Simulation summary

amorphous In-Zn oxide (In:Zn = 5:1), O atom (bonded to 3 In and 1 Zn; to 2 In and 1 Zn without the defect; 3.65 Å from the defect) at an O vacancy (charge +2; the missing O was bonded to 3 In; nearest metals In at 2.2 Å, In at 2.4 Å, In at 2.7 Å, Zn at 2.9 Å and In at 3.4 Å) | r2SCAN (remark: not checked against measurements; a learned potential made the glass; without the cell's charged background, about 0.2 eV higher per unit of positive charge; with the core hole its sign may differ) | initial-state O 1s core-level binding energy shift relative to the O average in the defect-free film 0.36 eV | O 1s BE shift (initial state only, same atom, defective minus pristine) 0.07 eV
In-Zn-O in the amorphous phase (In:Zn at. ratio 1:1), O atom (bonded to 1 In and 2 Zn; 3.25 Å from the defect) at interstitial H (charge -1; as a hydroxyl; nearest metals Zn at 2.5 Å, Zn at 2.5 Å, In at 2.6 Å, In at 2.9 Å and In at 3.1 Å) | r2SCAN (remark: not checked against measurements; a learned potential made the glass; it may ionize in a larger cell; metals trap two of the electrons, and in HSE06 such forms are almost never as stable as charge +1; includes a lasting rearrangement of the glass; without the cell's charged background, about 0.2 eV higher per unit of positive charge; with the core hole its sign may differ) | initial-state O 1s core-level binding energy shift relative to the O average in the defect-free film 0.11 eV | O 1s BE shift (initial state only, same atom, defective minus pristine) 0.10 eV
amorphous form of Ga2O3, O atom (bonded to 2 Ga; 2.70 Å from the defect) at an O vacancy (charge 0; the missing O was bonded to 3 Ga; nearest metals Ga at 1.6 Å, Ga at 1.6 Å, Ga at 2.7 Å, Ga at 3.1 Å and Ga at 3.6 Å) | r2SCAN (remark: not checked against measurements; a learned potential made the glass; with the core hole its sign may differ) | initial-state O 1s core-level binding energy shift relative to the O average in the defect-free film -1.12 eV | O 1s BE shift (initial state only, same atom, defective minus pristine) -0.36 eV
In-Ga-O in the amorphous phase (In:Ga at. ratio 1:1), O atom (bonded to 2 In and 2 Ga; 2.65 Å from the defect) at interstitial H (charge +1; as a hydroxyl; nearest metals In at 2.5 Å, Ga at 2.5 Å, Ga at 2.7 Å, Ga at 3.1 Å and Ga at 3.1 Å) | r2SCAN (remark: not checked against measurements; a learned potential made the glass; includes a lasting rearrangement of the glass; without the cell's charged background, about 0.2 eV higher per unit of positive charge; with the core hole its sign may differ) | initial-state O 1s core-level binding energy shift relative to the O average in the defect-free film 0.26 eV | O 1s BE shift (initial state only, same atom, defective minus pristine) 0.11 eV
amorphous InGaZnO_x (In/Ga/Zn molar ratio 10/1/1), O atom (bonded to 4 In; 3.15 Å from the defect) at an O vacancy (charge 0; the missing O was bonded to 2 In and 1 Ga; nearest metals In at 1.7 Å, Ga at 1.8 Å, In at 2.6 Å, Zn at 3.7 Å and Ga at 3.8 Å) | r2SCAN (remark: not checked against measurements; a learned potential made the glass; with the core hole its sign may differ) | initial-state O 1s core-level binding energy shift relative to the O average in the defect-free film 0.24 eV | O 1s BE shift (initial state only, same atom, defective minus pristine) -0.10 eV
Ga-Zn-O in the amorphous phase (Ga:Zn at. ratio 1:1), O atom (bonded to 1 Ga and 2 Zn; 3.08 Å from the defect) at an O vacancy (charge 0; the missing O was bonded to 1 Ga and 3 Zn; nearest metals Zn at 1.6 Å, Ga at 1.6 Å, Zn at 1.8 Å, Ga at 3.0 Å and Zn at 3.0 Å) | r2SCAN (remark: not checked against measurements; a learned potential made the glass; with the core hole its sign may differ) | initial-state O 1s core-level binding energy shift relative to the O average in the defect-free film -0.41 eV | O 1s BE shift (initial state only, same atom, defective minus pristine) -0.03 eV
amorphous In-Ga oxide (In:Ga = 3:1), O atom (bonded to 2 In and 1 Ga; 2.41 Å from the defect) at an O vacancy (charge +2; the missing O was bonded to 3 In; nearest metals In at 2.5 Å, In at 2.6 Å, In at 2.9 Å, Ga at 3.1 Å and In at 3.2 Å) | r2SCAN (remark: not checked against measurements; a learned potential made the glass; includes a lasting rearrangement of the glass; without the cell's charged background, about 0.2 eV higher per unit of positive charge; with the core hole its sign may differ) | initial-state O 1s core-level binding energy shift relative to the O average in the defect-free film 0.43 eV | O 1s BE shift (initial state only, same atom, defective minus pristine) 0.23 eV
amorphous InGaZnO_x (In/Ga/Zn molar ratio 5/1/6), O atom (bonded to 2 In and 2 Zn; 3.63 Å from the defect) at an O vacancy holding one H (charge +1; as H on metal; the missing O was bonded to 3 In and 1 Zn; nearest metals Zn at 2.0 Å, In at 2.3 Å, In at 2.4 Å, In at 2.8 Å and In at 2.8 Å) | r2SCAN (remark: not checked against measurements; a learned potential made the glass; without the cell's charged background, about 0.2 eV higher per unit of positive charge; with the core hole its sign may differ) | initial-state O 1s core-level binding energy shift relative to the O average in the defect-free film -0.27 eV | O 1s BE shift (initial state only, same atom, defective minus pristine) 0.01 eV
Ga-Zn-O in the amorphous phase (Ga:Zn at. ratio 1:5), O atom (bonded to 4 Zn; 2.75 Å from the defect) at an O vacancy (charge +2; the missing O was bonded to 1 Ga and 3 Zn; nearest metals Zn at 1.8 Å, Zn at 2.1 Å, Zn at 2.3 Å, Ga at 2.5 Å and Zn at 3.2 Å) | r2SCAN (remark: not checked against measurements; a learned potential made the glass; without the cell's charged background, about 0.2 eV higher per unit of positive charge; with the core hole its sign may differ) | initial-state O 1s core-level binding energy shift relative to the O average in the defect-free film 0.01 eV | O 1s BE shift (initial state only, same atom, defective minus pristine) 0.27 eV
In-Zn-O in the amorphous phase (In:Zn at. ratio 1:2), O atom (bonded to 2 In and 2 Zn; 2.47 Å from the defect) at interstitial H (charge -1; as H on metal; nearest metals Zn at 1.6 Å, In at 1.9 Å, Zn at 2.1 Å, Zn at 2.6 Å and Zn at 3.2 Å) | r2SCAN (remark: not checked against measurements; a learned potential made the glass; usually not the lowest form at this charge; without the cell's charged background, about 0.2 eV higher per unit of positive charge; with the core hole its sign may differ) | initial-state O 1s core-level binding energy shift relative to the O average in the defect-free film -0.03 eV | O 1s BE shift (initial state only, same atom, defective minus pristine) -0.12 eV
In-Ga-O in the amorphous phase (In:Ga at. ratio 2:1), O atom (bonded to 2 In and 2 Ga; 3.04 Å from the defect) at interstitial H (charge -1; as a hydroxyl; nearest metals Ga at 2.4 Å, In at 2.5 Å, In at 2.6 Å, In at 2.6 Å and In at 2.9 Å) | r2SCAN (remark: not checked against measurements; a learned potential made the glass; it may ionize in a larger cell; metals trap two of the electrons, and in HSE06 such forms are almost never as stable as charge +1; without the cell's charged background, about 0.2 eV higher per unit of positive charge; with the core hole its sign may differ) | initial-state O 1s core-level binding energy shift relative to the O average in the defect-free film 0.24 eV | O 1s BE shift (initial state only, same atom, defective minus pristine) -0.01 eV
amorphous InGaZnO_x (In/Ga/Zn molar ratio 1/3/2), O atom (bonded to 1 In, 2 Ga and 1 Zn; to 1 In, 1 Ga and 1 Zn without the defect; 3.27 Å from the defect) at an O vacancy holding one H (charge +1; as H on metal; the missing O was bonded to 2 Ga and 1 Zn; nearest metals Ga at 1.8 Å, Zn at 2.0 Å, Ga at 2.8 Å, Zn at 3.3 Å and Ga at 3.5 Å) | r2SCAN (remark: not checked against measurements; a learned potential made the glass; includes a lasting rearrangement of the glass; without the cell's charged background, about 0.2 eV higher per unit of positive charge; with the core hole its sign may differ) | initial-state O 1s core-level binding energy shift relative to the O average in the defect-free film 0.23 eV | O 1s BE shift (initial state only, same atom, defective minus pristine) 0.13 eV